Calculated properties

Formula  System  Functional  Remark  Result
Pca21 Hf0.5Zr0.5O2(001) capacitor with NiO2-terminated LaNiO3(001) electrodes under short-circuit boundary conditions  8 cation planes thick, ordered alloy, cubic perovskite LaNiO3 strained to fit the film, abrupt single-domain model, polarization counted from cubic fluorite  RPBE on r2SCAN+rVV10 geometries  the same calculation in r2SCAN+rVV10 missed its lab check; the electrode is strained by up to 6.2%; an electrode reconstructed; a band edge is near the Fermi level in r2SCAN+rVV10, so carriers may spill into the film; includes any change in the interface's bonding  change in the electron barrier on polarization switching (pointing away from the electrode minus toward it) 0.27 eV
wurtzite-type ZnO(0001) capacitor with Si-terminated CoSi2(111) electrodes at zero bias  8-cation-layer film, CaF2-type CoSi2 strained to the film lattice, abrupt monodomain model  r2SCAN+rVV10  this method missed its lab check; an electrode reconstructed; carriers spilled into the film in r2SCAN+rVV10, so barriers and fields reflect a pinned band edge, not the interface; includes any change in the interface's bonding  change in the electron barrier on polarization switching (pointing away from the electrode minus toward it) -0.91 eV; change in the electron barrier on polarization switching (pointing away from the electrode minus toward it, scaled to a thick film) -0.86 eV; effective screening length -0.045 Å
a shorted capacitor of wurtzite ZnO (0001) between Si-ended NiSi2(111) electrodes  8 cation planes thick, fluorite-type NiSi2 strained to fit the film, abrupt single-domain model  LDA on r2SCAN+rVV10 geometries  the same calculation in r2SCAN+rVV10 missed its lab check; carriers spilled into the film in r2SCAN+rVV10, so barriers and fields reflect a pinned band edge, not the interface; includes any change in the interface's bonding  change in the electron barrier on polarization switching (pointing away from the electrode minus toward it) -0.49 eV
a shorted capacitor of wurtzite Al0.67Sc0.33N (0001) between Ti-ended TiN(111) electrodes  8 cation planes thick, ordered alloy with zigzag chains of the rarer cation, rock-salt TiN strained to fit the film, abrupt single-domain model, with 1/3 N removed for each outermost cation at its top interface, at the bottom electrode  PBEsol on r2SCAN+rVV10 geometries  the same calculation in r2SCAN+rVV10 missed its lab check; the electrode is strained by up to 5.6%; a band edge may be pinned at the Fermi level; includes any change in the interface's bonding  change in the electron barrier on polarization switching (pointing away from the electrode minus toward it) -1.07 eV
short-circuited TiN(111)/HfO2(001)/TiN(111) capacitor with a polar Pca2_1 film and Ti-terminated electrodes  film thickness 8 cation planes, misfit strain taken up by rock-salt TiN, sharp interfaces, no domain walls, P measured from cubic fluorite  r2SCAN+rVV10  this method missed its lab check; includes any change in the interface's bonding  change in the electron barrier on polarization switching (pointing away from the electrode minus toward it) 0.01 eV; change in the electron barrier on polarization switching (pointing away from the electrode minus toward it, scaled to a thick film) 0.01 eV; effective screening length 0.000 Å
short-circuited CoSi2(001)/Hf0.5Zr0.5O2(001)/CoSi2(001) capacitor with a ferroelectric Pca2_1 film and Co-terminated electrodes  ordered alloy slab spanning 8 cation planes, fluorite-phase CoSi2 constrained to the film's in-plane lattice, one domain, abrupt interfaces, polarization defined against cubic fluorite  PBEsol on r2SCAN+rVV10 geometries  the same calculation in r2SCAN+rVV10 missed its lab check; the electrode is strained by up to 5.1%; includes any change in the interface's bonding  change in the electron barrier on polarization switching (pointing away from the electrode minus toward it) -1.06 eV
short-circuited Pd(001)/KNbO3(001)/Pd(001) capacitor with a tetragonal P4mm film  17 cation planes thick, ending in NbO2, fcc Pd strained to fit the film, abrupt single-domain model  spin-polarized r2SCAN+rVV10 on geometries relaxed without spin  the same calculation in r2SCAN+rVV10 missed its lab check; sensitive to the k-mesh; carriers spilled into the film in r2SCAN+rVV10, so barriers and fields reflect a pinned band edge, not the interface; includes any change in the interface's bonding  change in the electron barrier on polarization switching (pointing away from the electrode minus toward it) 0.33 eV
short-circuited Al(001)/BaTiO3(001)/Al(001) capacitor with a tetragonal P4mm film  17 cation planes thick, ending in TiO2, fcc Al strained to fit the film, abrupt single-domain model  PBEsol on r2SCAN+rVV10 geometries  the same calculation in r2SCAN+rVV10 missed its lab check; carriers spilled into the film in r2SCAN+rVV10, so barriers and fields reflect a pinned band edge, not the interface; includes any change in the interface's bonding  change in the electron barrier on polarization switching (pointing away from the electrode minus toward it) -0.02 eV
a shorted capacitor of polar (Pca21) Hf0.5Zr0.5O2 (111) between Ru(0001) electrodes  8 cation planes thick, ordered alloy, hcp Ru strained to fit the film, abrupt single-domain model, polarization counted from cubic fluorite  r2SCAN+rVV10  this method missed its lab check; includes any change in the interface's bonding  change in the electron barrier on polarization switching (pointing away from the electrode minus toward it) -0.22 eV; change in the electron barrier on polarization switching (pointing away from the electrode minus toward it, scaled to a thick film) -0.21 eV; effective screening length -0.029 Å
MFM capacitor at V = 0 (film: Pca21 Hf0.5Zr0.5O2 (001), both electrodes: W (110))  8 cation planes thick, ordered alloy, bcc W strained to fit the film, abrupt single-domain model, polarization counted from cubic fluorite, with Nb in place of all the outermost cations and 1/2 O added for each outermost cation at its top interface, at the bottom electrode  r2SCAN+rVV10  this method missed its lab check; includes any change in the interface's bonding  change in the electron barrier on polarization switching (pointing away from the electrode minus toward it) -0.37 eV; change in the electron barrier on polarization switching (pointing away from the electrode minus toward it, scaled to a thick film) -0.35 eV; effective screening length -0.028 Å
MFM capacitor at V = 0 (film: Pca21 ZrO2 (001), both electrodes: Mo (110))  6 cation layers thick, bcc Mo strained to match the film, single domain with abrupt interfaces, polarization relative to cubic fluorite  RPBE on r2SCAN+rVV10 geometries  the same calculation in r2SCAN+rVV10 missed its lab check; the film is so thin that its interfaces distort its middle; includes any change in the interface's bonding  change in the electron barrier on polarization switching (pointing away from the electrode minus toward it) 0.09 eV
MFM capacitor at V = 0 (film: Pca21 ZrO2 (001), both electrodes: Rh (111))  thickness 8 cation planes, fcc-Rh strained in plane to the ferroelectric, atomically sharp interfaces, monodomain, polarization with respect to the cubic fluorite phase  TASK on r2SCAN+rVV10 geometries  the same calculation in r2SCAN+rVV10 missed its lab check; includes any change in the interface's bonding  change in the electron barrier on polarization switching (pointing away from the electrode minus toward it) -0.43 eV